Computed values

Formula, Space group, Theory, R(450 nm) [%], R(550 nm) [%], R(633 nm) [%], R(650 nm) [%]
La2ScHfAs4 (lanthanum scandium hafnium arsenide), "P2/m, No. 10", r²SCAN, 39, 40, 39, 38
Li-Cu-Ga compound Li3Cu4Ga2, "P-3m1, No. 164", r²SCAN, 55, 87, 90, 91
Ti2Pd9Cu, P4/mmm, r²SCAN, 64, 65, 65, 66
Sr-Pt-Zn compound Sr3Pt3Zn8, "Immm, No. 71", r²SCAN, 50, 58, 63, 64
Ca2Ni3CuSb4 (calcium nickel copper antimonide), "P-4m2, No. 115", r²SCAN, 41, 29, 38, 41
Sc4CPS2, "P2/m, No. 10", r²SCAN, 36, 36, 34, 33
NaLi2In6, Immm, r²SCAN, 70, 67, 62, 62
Ti-Ta-Mo compound TiTaMo, "P3m1, No. 156", r²SCAN, 52, 53, 58, 59
RbB6 (rubidium boride), "Pm-3m, No. 221", r²SCAN, 17, 3, 42, 59
Hf2TiNiCu2Al3, "Amm2, No. 38", r²SCAN, 50, 53, 55, 55
Y-Mg-In compound YMg5In6, "Immm, No. 71", r²SCAN, 73, 71, 71, 72
Nb-Ru-Zn compound Nb2Ru3Zn, "Cmmm, No. 65", r²SCAN, 62, 59, 57, 57
Sc2MnPtC, P4/mmm, r²SCAN, 39, 40, 45, 47
Ca-Au-Zn compound Ca2AuZn6, "P-3m1, No. 164", r²SCAN, 71, 76, 78, 78
CaPdAu4, F-43m, r²SCAN, 57, 54, 66, 67
PdAg2Au6, C2/m, r²SCAN, 53, 60, 65, 66
Tb2Pd2Pb, P4/mbm, r²SCAN, 52, 48, 51, 51
Mg14ZnSn, Amm2, r²SCAN, 89, 88, 88, 88
LaPtGa2Si (lanthanum platinum gallium silicide), "I4mm, No. 107", r²SCAN, 52, 56, 56, 55
Dy3Ni6Si2 (dysprosium nickel silicide), "Im-3m, No. 229", r²SCAN, 45, 67, 68, 69
Pt-Zn-Al compound PtZnAl4, "I41/amd, No. 141", r²SCAN, 49, 34, 43, 48
Ca-Au-In compound CaAu2In5, "Immm, No. 71", r²SCAN, 70, 71, 73, 73
Sr-Pt-Zn compound Sr3Pt7Zn2, "R-3m, No. 166", r²SCAN, 55, 57, 60, 60
ordered YSe0.5S0.5, "R-3m, No. 166", r²SCAN, 34, 62, 71, 72